Computed values

According to r²SCAN+rVV10, double perovskite AgCl6Rb2Sb has a V/N of 29.3 Å3/atom.

According to r²SCAN+rVV10, As2I2SnTe3 in R-3m, No. 166 has a V/N of 32.3 Å3/atom.